{"compound": "orthorhombic NdAuO3", "space_group": "Pbcm, #57", "method": "r2SCAN meta-GGA", "electron mass (along c) [m_e]": 1.1, "electron mass (along a) [m_e]": 8.1, "electron mass (along b) [m_e]": 9.0}
{"compound": "RbPb2YF8", "space_group": "Pmmm", "method": "r2SCAN meta-GGA", "electron mass (along b) [m_e]": 0.56, "electron mass (along c) [m_e]": 0.58, "electron mass (along a) [m_e]": 0.58}
{"compound": "triclinic Co3NbO8", "space_group": "P1, #1", "method": "r2SCAN+U", "electron mass (at 4° from a) [m_e]": 3.9, "electron mass (at 3° from the normal to the ac plane) [m_e]": 10}
{"compound": "trigonal RbPbPrBr6", "space_group": "P-31c, #163", "method": "r2SCAN+rVV10", "electron mass (in the ab plane) [m_e]": 12, "electron mass (along c) [m_e]": 37}
{"compound": "triclinic AgNp4O12", "space_group": "P-1, #2", "method": "r2SCAN meta-GGA", "electron mass (along [101]) [m_e]": 1.8, "electron mass (at 2° from [011]) [m_e]": 2.2, "electron mass (along [110]) [m_e]": 26}
{"compound": "monoclinic Rb2BiUTe4", "space_group": "P2/m, #10", "method": "r2SCAN+rVV10", "electron mass (along b) [m_e]": 0.16, "electron mass (at 8° from the normal to the bc plane) [m_e]": 0.42, "electron mass (at 8° from c) [m_e]": 0.75}
{"compound": "monoclinic Na2BiNpSe4", "space_group": "P2/m, #10", "method": "r2SCAN+rVV10", "electron mass (along b) [m_e]": 0.19, "electron mass (at 4° from a) [m_e]": 0.50, "electron mass (at 4° from the normal to the ab plane) [m_e]": 0.90}
{"compound": "Al2GeCl8", "space_group": "C2/m", "method": "r2SCAN+rVV10", "electron mass (at 4° from [10−1]) [m_e]": 1.1, "electron mass (at 29° from the normal to the ab plane) [m_e]": 1.4, "electron mass (along b) [m_e]": 2.7}